{"formula": "2H-TaTe2", "sg": "P63/mmc", "xc": "optB86b-vdW", "magnetic moment per atom [μB/atom]": 0.00}